Simulation summary

| Crystal | Space group | Theory | Result | lab value |
|---|---|---|---|---|
| BaOs2O6 | P4/m | r2SCAN | formation energy from the elements -1.64 eV per atom | - |
| Ba2FeMnO12Sr2Ta2 | C2/m | r2SCAN | density 7.13 g/cm^3; decomposition energy (negative if stable) 8 meV atom⁻¹; cohesive energy per atom 6.26 eV per atom | - |
| Si5Sr3Tm2 | P2_1/m | r2SCAN | decomposition energy (negative if stable) 54 meV atom⁻¹; density of states at the Fermi energy 0.41 per eV per atom | - |
| Cu4MgO5 | I4/m | HSE06 | computed band gap 3.03 eV | - |
| Mn2O8Si3 | P-4 | r2SCAN | G-modulus 30 GPa; modulus of elasticity in tension 75 GPa | - |
| CuPO4 | Pnma | r²SCAN+U | computed minimum direct energy gap 0.10 eV | - |
| Zn3O | P2221 | PET-MAD, harmonic, on a structure that the potential relaxed and DFT didn't | MLIP-predicted lowest ω_opt(Γ) (< 0 if imaginary) 9 cm^-1; ML-potential frequency of the top Gamma-point phonon excluding the LO shift 569 cm^-1; minimum phonon frequency over cell-doubling q-points with a machine-learned interatomic potential (negative values denote imaginary frequencies) -28 cm^-1; largest imaginary phonon frequency from a machine-learning potential (given as negative, 0 if none) -28 cm^-1; highest phonon frequency from a machine-learned interatomic potential 592 cm^-1 | - |
| Ba3K2O13Re2Ta2 | Cmcm | HSE06 | computed band gap 1.46 eV | - |
| Fe2O5Sr | Cmmm | r²SCAN+U | formation energy from the elements -1.79 eV per atom | - |
| NaO6OsW | R3 | HSE06 | largest atom-resolved magnetic moment 1.16 Bohr magnetons; μ_0M_s 0.00 T; energy of the lowest non-ferromagnetic order relative to the ferromagnetic state -243.4 meV per magnetic atom | - |
| MgO5Si2 | Pmmn | HSE06 | computed band gap 6.53 eV | - |
| BiFeO3 | Cc | r²SCAN+rVV10 | magnetic moment per atom 0.00 μ_B/atom | BiFeO3 (perovskite): saturation moment per atom = 0.01 μB (in a saturating field, 5 K, weak ferromagnetism of canted antiferromagnet, epitaxial film, SQUID magnetometry) |